First-principles data

At the PBEsol on rescaled r2SCAN geometries level, an additional He atom in a-Ta<sub>2</sub>N (in one cell, at the most stable site, with nearby atoms N 2.24, Ta 2.25, N 2.42, N 2.45, N 2.50, Ta 2.81 Å away, without zero-point energy) (remark: not checked against measurements; a cell of the glass isn't fully settled; a learned potential made the glass) shows a solution energy at the most stable site (per atom, from He gas) of 1.23 eV. At the RPBE on rescaled r2SCAN geometries level, an additional Cl atom in a-TaC (in one cell, at the most stable site, with nearby atoms Ta 2.57, Ta 2.57, Ta 2.60, Ta 2.61, C 2.84, C 2.90 Å away, without zero-point energy) (remark: not checked against measurements; the glass itself settled at a site, which makes this unsure; a most stable site has a host atom moved to another place, and a lower one may have been missed; a learned potential made the glass) shows a solution energy at the most stable site (per atom, from Cl2 gas) of -0.09 eV. According to RPBE on rescaled r2SCAN geometries, an additional He atom in a-Ta<sub>4</sub>N<sub>5</sub> (average over simulation cells, zero-point energy not included) (remark: not checked against measurements; a cell of the glass isn't fully settled; a learned potential made the glass) has a solution energy at the most stable site (per atom, from He gas) of 0.88 eV. According to r2SCAN meta-GGA, an extra O atom in amorphous Hf41Si11N48 (in one cell, at the most stable site, with nearby atoms Hf 2.13, Hf 2.18, Hf 2.21, Hf 2.34, Hf 2.35 Å away, without zero-point energy) (remark: not checked against measurements; a learned potential made the glass) has a solution energy at the most stable site (per atom, from triplet O2 gas) of -4.67 eV. According to RPBE on rescaled r2SCAN geometries, an additional H atom in a-Ru<sub>80</sub>P<sub>20</sub> (single cell, lowest-energy site, Ru neighbors at 1.81, 1.87, 1.90 and 2.08 Å, no ZPE) (remark: the same calculation in r2SCAN missed its lab check on diffusion barriers; a learned potential made the glass) has a solution energy at the most stable site (per atom, from H2 gas) of 0.16 eV. According to RPBE on rescaled r2SCAN geometries, an additional Cl atom in a-TiSi (single-cell result, most stable binding site, local environment Ti 2.40, 2.43, 2.44, 2.51, 2.70 Å, without zero-point energy) (remark: not checked against measurements; a site's energy may be too low, if the glass itself settled; a most stable site has a host atom moved to another place, and a lower one may have been missed; a learned potential made the glass) has a solution energy at the most stable site (per atom, from Cl2 gas) of 0.15 eV. At the PBEsol on rescaled r2SCAN geometries level, an additional Ar atom in a-TaN (average over simulation cells, zero-point energy not included) (remark: not checked against measurements; a most stable site has a host atom moved to another place, and a lower one may have been missed; a learned potential made the glass) shows a solution energy at the most stable site (per atom, from Ar gas) of 3.33 eV. At the r2SCAN meta-GGA level, an additional B atom in a-WN (one cell, ground-state site, nearest neighbors W at 2.05, 2.13, 2.29, 2.30, 2.38 and 2.52 Å, without ZPE correction) (remark: not checked against measurements; a most stable site has a host atom moved to another place, and a lower one may have been missed; a learned potential made the glass) shows a solution energy at the most stable site (per atom, from α-rhombohedral B) of -0.35 eV. At the PBEsol on rescaled r2SCAN geometries level, an extra C atom in amorphous Ta50C25N25 (mean over cells, without zero-point energy) (remark: not checked against measurements; a most stable site has a host atom moved to another place, and a lower one may have been missed; a learned potential made the glass) shows a solution energy at the most stable site (per atom, from diamond) of -0.36 eV. According to r2SCAN meta-GGA, an extra B atom in amorphous Al60Ti40 (mean over cells, without zero-point energy) (remark: not checked against measurements; a site's energy may be too low, if the glass itself settled; a most stable site has a host atom moved to another place, and a lower one may have been missed; a learned potential made the glass) has a solution energy at the most stable site (per atom, from α-rhombohedral B) of -0.98 eV and an activation energy of diffusion of 2.07 eV. According to RPBE on rescaled r2SCAN geometries, an additional S atom in a-WSi<sub>2</sub> (in one cell, at the most stable site, with nearby atoms W 2.34, W 2.40, W 2.40, Si 2.41 Å away, without zero-point energy) (remark: not checked against measurements; a most stable site has a host atom moved to another place, and a lower one may have been missed; a learned potential made the glass) has a solution energy at the most stable site (per atom, from triplet S2 gas) of -0.63 eV. At the PBEsol on rescaled r2SCAN geometries level, an additional Cl atom in a-Ta<sub>75</sub>Si<sub>25</sub> (one cell, ground-state site, nearest neighbors Ta at 2.35, 2.38, 2.38, 2.40, 2.47 and 2.48 Å, without ZPE correction) (remark: not checked against measurements; the glass itself settled at a site, which makes this unsure; a most stable site has a host atom moved to another place, and a lower one may have been missed; a learned potential made the glass) shows a solution energy at the most stable site (per atom, from Cl2 gas) of 0.17 eV. At the RPBE on rescaled r2SCAN geometries level, an additional He atom in a-TiN (in one cell, at the most stable site, with nearby atoms N 2.33, N 2.43, Ti 2.43, N 2.47, Ti 2.87, Ti 2.88, Ti 2.89, Ti 3.05 Å away, without zero-point energy) (remark: not checked against measurements; a learned potential made the glass) shows a solution energy at the most stable site (per atom, from He gas) of 0.75 eV. At the PBEsol on rescaled r2SCAN geometries level, an extra C atom in amorphous Ti35Al15N50 (in one cell, at the most stable site, with nearby atoms Ti 1.95, Al 1.97, Ti 2.08, Ti 2.22, Ti 2.32, Ti 2.48 Å away, without zero-point energy) (remark: not checked against measurements; the glass itself settled at a site, which makes this unsure; a learned potential made the glass) shows a solution energy at the most stable site (per atom, from diamond) of -0.63 eV. At the RPBE on rescaled r2SCAN geometries level, an additional Cl atom in a-W<sub>2</sub>C (one cell, ground-state site, nearest neighbors W at 2.38, 2.44, 2.47, 2.82, 3.04 and 3.04 Å, without ZPE correction) (remark: not checked against measurements; a most stable site has a host atom moved to another place, and a lower one may have been missed; a learned potential made the glass) shows a solution energy at the most stable site (per atom, from Cl2 gas) of 2.11 eV. According to RPBE on rescaled r2SCAN geometries, an additional Ar atom in a-Ti<sub>37</sub>Al<sub>27</sub>C<sub>36</sub> (in one cell, at the most stable site, with nearby atoms Al 2.72, Ti 2.78, Ti 2.90, C 2.94, Al 3.07, C 3.08, C 3.08, Ti 3.22, Ti 3.55 Å away, without zero-point energy) (remark: not checked against measurements; a site's energy may be too low, if the glass itself settled; a most stable site has a host atom moved to another place, and a lower one may have been missed; a learned potential made the glass) has a solution energy at the most stable site (per atom, from Ar gas) of 4.22 eV.